r²SCAN, with a core hole run on Ni2Pd3 (space group C2/m), element: Ni finished: mean Ni 2p3/2 BE (with core hole) = 851.56 eV, largest Ni 2p3/2 core-level shift between any two sites = 0.00 eV